Calculated properties

With PBEsol ΔSCF on r2SCAN+rVV10 geometries, we obtain for a C atom (in a molecule with no bond to the surface; bonded to 2 H, C and Si) of intact adsorbed (3-aminopropyl)triethoxysilane on amorphous SiO$_{2}$ with a surface Si-CH$_{3}$ density of 4.1 nm⁻² (0.69 nm⁻² coverage) (remark: its lab check passed, but had no case like this; one small patch, and a learned potential made the glass) a C 1s binding energy (referenced to the vacuum level of the adsorbate-free surface, calibrated to one measured line) of 288.87 eV.
Calculations on Ta-site Ti in ferroelectric LiTaO$_{3}$ (chemical potentials referenced to the elemental phases) with rev-vdW-DF2 with HSE06 band edges (remark: not checked against measurements) yield a midgap formation energy of 0.74 eV and a ground-state defect charge for E$_{F}$ − E$_{V}$ = E$_{g}$/2 of -1 e.
With HISS, we obtain for N occupying the oxygen site in a-Ga$_{2}$O$_{3}$ (O position with first-shell Ga at 1.82, 1.87, 2.16 Å in the undefected host, E$_{F}$ at the CB minimum, (1/2)N$_{2}$ and (1/2)O$_{2}$ as energy references) (remark: a learned potential made the glass; not checked against measurements, and a related check on crystals missed; one site in one model) a ΔE$_{f}$ (charge +1) of 6.62 eV and a ΔE$_{f}$ (charge -1) of 2.70 eV.
Calculations on a Zn atom (bonded to 4 O; 3.54 Å from the defect) at an O vacancy holding two H (charge 0; as two H on metals; the missing O was bonded to 2 In, 1 Ga and 1 Zn; nearest metals Zn at 2.0 Å, Ga at 2.4 Å, In at 2.5 Å, In at 2.5 Å and Ga at 3.3 Å) in amorphous InGaZnO4 of low density (4.75 g/cm³) with HSE06 on r2SCAN geometries (remark: such values missed their lab check; a learned potential made the glass) yield a C_Q (e²qQ/h) of ⁶⁷Zn of 35.7 MHz.
Calculations on an O atom (bonded to 1 In and 3 Zn; 2.59 Å from the defect) at an O vacancy holding two H (charge 0; as two H on metals; the missing O was bonded to 1 In and 3 Zn; nearest metals Zn at 2.0 Å, Zn at 2.1 Å, In at 2.4 Å, Zn at 2.6 Å and Zn at 2.6 Å) in amorphous In-Zn oxide (In:Zn = 1:5) with LAK on r2SCAN geometries (remark: such values missed their lab check; a learned potential made the glass; the sign means little, as η is near 1) yield a NQCC C_Q for ¹⁷O of -2.38 MHz.
With r2SCAN-D4//ωB97X-D3(BJ), we obtain for gaseous C2F5Br (name: bromopentafluoroethane) (remark: this method's mean absolute error is over its lab check's limit; an electronic state is unsure) a vertical IP of 11.53 eV.
Calculations on the reaction Si-N + CH3OH → Si-OCH3 + H-N of one molecule with one Si-N bond in hydrogenated amorphous silicon carbonitride (SiCN:H) with 39% H (modelled as Si36N22C28H54) (at one 1.77 Å bond picked for a low transition state, with the attacked Si bonded to 2 N and 2 C, and the leaving N to 1 H and 2 Si at angles of 116° and 118° to the bond) with rev-vdW-DF2 on r2SCAN+rVV10 geometries (remark: not checked against measurements; the glass is a bond-switching model) yield an insertion energy of the intact molecule from the gas phase to a site beside the bond in the empty glass of -0.55 eV.
Calculations on the reaction Mo(PhEt)* + H2 → Mo(H2)* + PhEt (with further changes of bonds, with the co-reactant's H-H bond parted) on amorphous Si3N4 with 4.3 NH2 and 4.3 NH per nm², carrying the product of Mo(PhEt)2 → Mo(PhEt)* + PhEt (supercell area of 1.16 nm²) with optB88-vdW//r2SCAN+rVV10 (remark: not checked against measurements; its edge-sharing tetrahedra may be unusually reactive; one patch of a glass that a learned potential made; other bonds change too; the precursor's own reaction is doubtful; the slab has a lower form) yield an energy of the adsorbed products relative to the separated reactants of 0.14 eV, a ΔE, separated reactants → separated products of 0.79 eV and an energy required to desorb the gaseous product of 0.66 eV.